formula  space group  system  theory  result  experimental value
Ca₂Fe₂N₃  No. 12  -  r2SCANh  electronic band gap (r2SCANh hybrid meta-GGA) 1.36 eV; r²SCANh direct–fundamental gap difference 0.23 eV  -
Th₃In₅  No. 63  -  GGA-PBE  average volume per atom 28.0 A^3/atom  -
Ga3HfN4  P3m1  -  r²SCAN  ΔEf -0.74 eV atom⁻¹  -
fergusonite LaNbO4  C2/c  -  r2SCAN, of the electrons alone, at long wavelengths  refractive index 2.101; Δn 0.092  refractive index 2.187 (fergusonite, single crystal, greatest principal value)
antimony tribromide (SbBr₃)  No. 159  -  HSE06  theoretical Eg^dir 3.24 eV  -
ZrTa₂Tc₂Os  No. 51  -  phonons alone in r2SCAN, at 300 K  electron λ_mfp (300 K, r2SCAN) 44.4 nm  -
ScMg₃  No. 225  -  linear response in PBEsol  EPC constant λ 0.22  -
CsIO3  Pmn21  carriers: both  a calculation of masses (PBEsol's bands fitted to HSE06's, with spin-orbit coupling)  HSE06 minimum direct CB1–CB2 splitting near the CBM 0.39 eV; direction-averaged hole mass from HSE06 0.87 m0; HSE06 hole effective mass along the lightest direction 0.60 m0; largest eigenvalue of the HSE06 hole effective mass tensor 1.30 m0; HSE06 density-of-states hole mass mdh 0.86 m0; assured hole density-of-states effective mass (HSE06) 0.86 m0  -